DFT results

W at the Hf position adjacent to Y at the Hf position in m-HfO₂ (charge -1, spin 1, about C1 symmetry, nucleus: W with 7 O at 1.99 to 2.19 Å, part of the defect and with the most spin) was studied in HSE06 (remark: transition-metal guests' couplings missed their lab check; the orbital term is left out, and may be large; the isotropic part lacks core polarization; in a test radical the isotropic part was over 25% off the all-electron value), where its b(¹⁸³W) (hyperfine tensor with A∥ = a + 2b) equals 10.0 MHz. Interstitial W in zinc-blende GaAs (F-43m) (charge +1, spin 1/2, about C3v symmetry, nucleus: W with 4 Ga at 2.57 to 2.74 Å and 6 As at 2.78 to 2.89 Å, part of the defect and with the most spin) was studied in DD-PBE0 on HSE06 geometries (remark: transition-metal guests' couplings missed their lab check; the orbital term is left out, and may be large; the isotropic part lacks core polarization), where its b(¹⁸³W) (hyperfine tensor with A∥ = a + 2b) equals 17.1 MHz. Li at the Zn position adjacent to W at the In position in ZnGaInO₄ (P2/m, No. 10) (Ga and Zn ordered in rows, charge +1, spin 1/2, on the In site with 6 O at a mean 2.19 Å, about C1 symmetry, nucleus: W with 6 O at 1.85 to 2.08 Å, part of the defect and with the most spin) was studied in PBEsol on HSE06 geometries (remark: transition-metal guests' couplings missed their lab check; sensitive to the k-mesh; the orbital term is left out, and may be large; the isotropic part lacks core polarization), where its b(¹⁸³W) (hyperfine tensor with A∥ = a + 2b) equals -29.6 MHz.